crystal & space group & theory & remark & result \\
\hline
monoclinic LiSbS2 & C2/c, No. 15 & r²SCAN + SOC & The undoped crystal's own electrons and holes change the coefficient by 10 μV/K or more up to 10¹⁸ per cm³ at 600 K and up to 10¹⁹ at 900 K, and the second set's often at heavier doping and lower temperature too. Those values hang on the gap, and on giving electrons and holes the same relaxation time. r2SCAN usually makes a gap too narrow. HSE06 gives these bands a gap of 0.92 eV & undoped electrical conductivity over relaxation time along the third principal axis at 300 K 7.5e-06 ×10¹⁸ per Ω m s; undoped electrical conductivity over relaxation time along the third principal axis at 600 K 0.0057 ×10¹⁸ per Ω m s; undoped electrical conductivity over relaxation time along the third principal axis at 900 K 0.065 ×10¹⁸ per Ω m s \\
Ca5Al2Sb6 & Pbam & HSE06 + SOC & - & electrical conductivity per relaxation time σ/τ of the undoped material at 300 K 8e-05 ×10¹⁸ per Ω m s; electrical conductivity per relaxation time σ/τ of the undoped material at 600 K 0.043 ×10¹⁸ per Ω m s; electrical conductivity per relaxation time σ/τ of the undoped material at 900 K 0.40 ×10¹⁸ per Ω m s \\
Ca2SnTe3 & Immm & HSE06 + SOC & - & intrinsic a-axis conductivity per unit relaxation time (σ_a/τ) at T = 900 K 0.00022 ×10¹⁸ per Ω m s; intrinsic b-axis conductivity normalised by the relaxation time τ at 900 K 0.010 ×10¹⁸ per Ω m s; ratio of c-axis electrical conductivity to relaxation time at 900 K without doping 0.00017 ×10¹⁸ per Ω m s \\
orthorhombic Ag2SiS3 & Cmc2_1, No. 36 & r²SCAN + SOC & - & intrinsic a-axis conductivity per unit relaxation time (σ_a/τ) at T = 900 K 0.00016 ×10¹⁸ per Ω m s; intrinsic b-axis conductivity normalised by the relaxation time τ at 900 K 0.00015 ×10¹⁸ per Ω m s; ratio of c-axis electrical conductivity to relaxation time at 900 K without doping 0.00021 ×10¹⁸ per Ω m s \\